Simulation summary

O8Sr11 (space group No. 166), spin-orbit: if heavy by phonons alone in r2SCAN, at 300 K → intrinsic (phonon-limited) resistivity ρe-ph at T = 300 K (r²SCAN plus SOC correction, if any) 74.60 μΩ·cm, electron mean free path λ at 300 K (r2SCAN, with any SOC correction) 8.9 nm
RuTa3 (space group No. 225), spin-orbit: if heavy by the Boltzmann equation for a metal (on r2SCAN's electron-phonon coupling, with PBEsol's spin-orbit correction) → intrinsic (phonon-limited) resistivity ρe-ph at T = 300 K (r²SCAN plus SOC correction, if any) 10.18 μΩ·cm, ρph(300 K) along the best-conducting direction (r2SCAN, SOC-corrected where applicable) 10.18 μΩ·cm, ratio of worst-direction to best-direction resistivity in r2SCAN, after any SOC correction 1.00, electron mean free path λ at 300 K (r2SCAN, with any SOC correction) 12.4 nm, Drude relaxation time at 300 K (r2SCAN, with any spin-orbit correction) 16.4 fs, electrical resistivity of a square nanowire 8 nm wide at 300 K (r2SCAN, with any SOC correction) 28.5 μΩ·cm
Cs2Cl (space group R-3m), spin-orbit: if heavy by phonons alone in r2SCAN, at 300 K (remark: relaxed again to a volume 8% larger than its try's) → intrinsic (phonon-limited) resistivity ρe-ph at T = 300 K (r²SCAN plus SOC correction, if any) 11.24 μΩ·cm, electron mean free path λ at 300 K (r2SCAN, with any SOC correction) 56.0 nm
Al4NiSi2Sr (space group No. 166), spin-orbit: if heavy by phonons alone in r2SCAN, at 300 K → intrinsic (phonon-limited) resistivity ρe-ph at T = 300 K (r²SCAN plus SOC correction, if any) 26.87 μΩ·cm, electron mean free path λ at 300 K (r2SCAN, with any SOC correction) 8.3 nm
NNbV (space group No. 129), spin-orbit: if heavy by phonons alone in r2SCAN, at 300 K → intrinsic (phonon-limited) resistivity ρe-ph at T = 300 K (r²SCAN plus SOC correction, if any) 19.23 μΩ·cm, electron mean free path λ at 300 K (r2SCAN, with any SOC correction) 5.8 nm
PtSe (space group No. 166), spin-orbit: if heavy by the Boltzmann equation for a metal (on r2SCAN's electron-phonon coupling, with PBEsol's spin-orbit correction) → intrinsic (phonon-limited) resistivity ρe-ph at T = 300 K (r²SCAN plus SOC correction, if any) 20.82 μΩ·cm, lowest principal resistivity ρ_min at 300 K (phonon scattering only) 16.53 μΩ·cm, electrical resistivity anisotropy ratio (max/min) 2.62, electron mean free path λ at 300 K (r2SCAN, with any SOC correction) 6.0 nm, Drude relaxation time at 300 K (r2SCAN, with any spin-orbit correction) 9.1 fs, electrical resistivity of a square nanowire 8 nm wide at 300 K (r2SCAN, with any SOC correction) 27.6 μΩ·cm
Rh3Zn2Al (space group P-3m1), spin-orbit: if heavy by phonons alone in r2SCAN, at 300 K → intrinsic (phonon-limited) resistivity ρe-ph at T = 300 K (r²SCAN plus SOC correction, if any) 3.66 μΩ·cm, electron mean free path λ at 300 K (r2SCAN, with any SOC correction) 27.7 nm
B2W (space group No. 166), spin-orbit: if heavy by the Boltzmann equation for a metal (on r2SCAN's electron-phonon coupling, with PBEsol's spin-orbit correction) → intrinsic (phonon-limited) resistivity ρe-ph at T = 300 K (r²SCAN plus SOC correction, if any) 8.94 μΩ·cm, ρph(300 K) along the best-conducting direction (r2SCAN, SOC-corrected where applicable) 5.12 μΩ·cm, ratio of worst-direction to best-direction resistivity in r2SCAN, after any SOC correction 2.78, electron mean free path λ at 300 K (r2SCAN, with any SOC correction) 34.6 nm, electron mean free time in the Drude model at 300 K 42.7 fs, electrical resistivity of a square nanowire 8 nm wide at 300 K (r2SCAN, with any SOC correction) 21.9 μΩ·cm
TiW3B4 (space group Pmm2), spin-orbit: if heavy by the Boltzmann equation for a metal (on r2SCAN's electron-phonon coupling, with PBEsol's spin-orbit correction) → intrinsic (phonon-limited) resistivity ρe-ph at T = 300 K (r²SCAN plus SOC correction, if any) 17.35 μΩ·cm, lowest principal resistivity ρ_min at 300 K (phonon scattering only) 13.74 μΩ·cm, electrical resistivity anisotropy ratio (max/min) 1.72, electron mean free path λ at 300 K (r2SCAN, with any SOC correction) 7.2 nm, Drude relaxation time at 300 K (r2SCAN, with any spin-orbit correction) 10.1 fs, electrical resistivity of a square nanowire 8 nm wide at 300 K (r2SCAN, with any SOC correction) 24.8 μΩ·cm
Pd2B (space group Pbcn), spin-orbit: if heavy by phonons alone in r2SCAN, at 300 K → intrinsic (phonon-limited) resistivity ρe-ph at T = 300 K (r²SCAN plus SOC correction, if any) 14.56 μΩ·cm, electron mean free path λ at 300 K (r2SCAN, with any SOC correction) 10.2 nm
Ca2N (space group No. 166), spin-orbit: if heavy by phonons alone in r2SCAN, at 300 K → intrinsic (phonon-limited) resistivity ρe-ph at T = 300 K (r²SCAN plus SOC correction, if any) 9.83 μΩ·cm, electron mean free path λ at 300 K (r2SCAN, with any SOC correction) 34.1 nm
BeGeTi (space group No. 194), spin-orbit: if heavy by phonons alone in r2SCAN, at 300 K → intrinsic (phonon-limited) resistivity ρe-ph at T = 300 K (r²SCAN plus SOC correction, if any) 18.12 μΩ·cm, electron mean free path λ at 300 K (r2SCAN, with any SOC correction) 15.6 nm